First-principles data

Mo2Ge3 (C2/m) / DFT-r2SCAN / volume: 15.3 Å3/atom
TiNi6Si (P4/mmm) / DFT-r2SCAN / volume: 10.9 Å3/atom
triclinic C4H6N2Te4 (P-1), P = 1 GPa / PET-MAD-S 1.6+D3(BJ) (machine-learned potential) / volume: 15.0 Å3/atom
monoclinic Cu2N2C2SO (Pm) / rev-vdW-DF2 / volume: 15.7 Å3/atom